Q: What does r2SCAN+rVV10 give for a film of hexagonal Pt₂B(0001) on orthorhombic Rb₂Se₃(110)?
A: The shortest distance across is 2.50 Å and the interface dipole is 1.72 eV.